When Zr₄C₂PO [R-3m, No. 166] is calculated with SevenNet-l3i5 (machine-learned potential), the bulk modulus is 195 GPa.
We ran LDA on anatase-type tin(IV) oxide (on the lattice of ZrO2) and found that its electron effective mass is 0.18 m₀. In experiments on unstrained SnO2 (P42/mnm), the electron mass is 0.3 m_e (density-of-states).
When Be2Si2PAs3 [C2] is calculated with r2SCAN, the cell volume per atom is 18 Å³/atom.
When MgCs2SiTeSe3 [Cm] is calculated with PBEsol, the bulk modulus is 20 GPa.
When Cs₂MnF₆ (caesium hexafluoromanganate(IV)) [P-3m1, No. 164] (-1% biaxial strain in the (0001) plane) is calculated with PET-OMat-S (machine-learned potential), the cell volume per atom is 19 Å³/atom.
When TiTa₃Si₂C₆ [P3m1, No. 156] is calculated with HSEsol, the calculated bandgap is 0.0 eV.
When trirutile nickel tantalate is calculated with EV93, the magnetization M is 0.2 Bohr magnetons per atom.
We ran r2SCAN+rVV10 on TaNb2Mo8 [C2/m] and found that its N(E) within ~0.4 eV of E_F is 0.489 states/eV per atom.
We ran r2SCAN on ZrPd₂NiSi₄ [Pm, No. 6] and found that its E_f is -0.5 eV atom⁻¹.
We ran PBEsol on chalcopyrite CuBSe₂ (-1.5% biaxial strain in the (001) plane) and found that its cell volume per atom is 16 Å³/atom.
We ran HSE06+D3 on SnH₃Cl [Cmc2₁, No. 36] (at 1 GPa) and found that its calculated minimum direct energy gap is 5.776 eV and its reciprocal of the direction-averaged inverse hole effective mass is 1.387 m₀.
We ran MACE-MPA-0 (machine-learned potential) on ScAg5As [P4/mmm] (on the lattice of ScPd5As) and found that its c44 is 52.73 GPa, its Poisson's ratio (Voigt–Reuss–Hill average) is 0.412, its polycrystalline longitudinal elastic wave velocity v_l is 5.048 km/s, its isotropic aggregate V_S is 1.951 km/s and its θ_D^el is 259.0 K.
When FrKNaAs [P-3m1] is calculated with r2SCAN+D3(BJ)+SOC (remark: doubtful: it relaxed to a cell whose proportions differ from the given one's by over 8%), the E_f is -0.5 eV atom⁻¹.
When Na₃Li₅MnO₆ [Cmc2₁, No. 36] is calculated with PBE+U, the cell volume per atom is 12 Å³/atom.
When Zn₄InPbSi₂As₈ [Amm2, No. 38] (+2% uniaxial strain along [010]) is calculated with SevenNet-l3i5 (machine-learned potential), the cell volume per atom is 25 Å³/atom.
When Rb₂LiGaF₆ [Fm-3m, No. 225] (on the lattice of K2LiGaF6) is calculated with PBEsol, the Poisson's ratio (Voigt–Reuss–Hill average) is 0.303, the polycrystalline longitudinal elastic wave velocity v_l is 4.867 km/s, the isotropic aggregate V_S is 2.588 km/s and the θ_D^el is 370.8 K.